DFT results

r2SCAN on r2SCAN+rVV10 geometries predicts that a free-standing (001) slab of polar orthorhombic (Pca21) ZrO2 with 6 cation layers (polar axis c, 1×2 cell, with 2 × (OH⁻ added on the positive face and H⁺ added on the negative face), doped with 1 Mg for Zr and 1 O vacancy per 53 Å² cell, dopants in the outermost cation layer at the polarization's negative face) (remark: not checked against measurements) has an E_sol(Mg), rock-salt MgO consumed, monoclinic ZrO2 released of -0.069 eV per Mg.